Simulation summary

When LiSb3O4F2 in Amm2 is calculated with r2SCAN, the ρ is 4.998 g cm⁻³, the mean nearest-neighbor separation is 2.130 Å, the lattice parameter a is 5.167 Å, the lattice parameter b is 5.175 Å and the mean first-shell distance ⟨R⟩ for the F site is 3.476 Å.
We ran PBEsol on Ti3WAl2 in P4/mmm and found that its calculated band gap is 0.0 eV.
We ran PET-MAD-S 1.6+D3(BJ) (machine-learned potential) on Zn3SSe2 in I-4m2 (ε_biax = +2.4% in the (001) plane) and found that its volume is 22 A^3/atom.
We ran r2SCAN on spinel magnesium gallate and found that its volume is 10 A^3/atom.
When HfZr2S3Se3 in P3m1 is calculated with r2SCAN+D3(BJ), the frequency of the lowest Γ-point optical mode (negative values denote imaginary frequencies) is 19.67 cm^-1.
We ran LDA on Ta4NbVN6 in P-6 and found that its N(E) within ~0.4 eV of E_F is 0.201 states/eV per atom.
When ordered Mg0.5Hg0.5S in P-4m2 is calculated with PBEsol, the B_0 is 59 GPa.
We ran r2SCAN on ordered ZnS0.5Te0.5 in P-4m2 (under uniaxial strain of +1.6% in the [001] direction) and found that its lattice parameter a is 4.058 Å, its unit cell dimension c is 5.818 Å, its ρ is 5.034 g cm⁻³, its mean nearest-neighbor separation is 2.449 Å, its distance from sulfur to the closest atom in its first coordination shell is 2.398 Å and its largest S–ligand distance in the first coordination shell is 2.398 Å.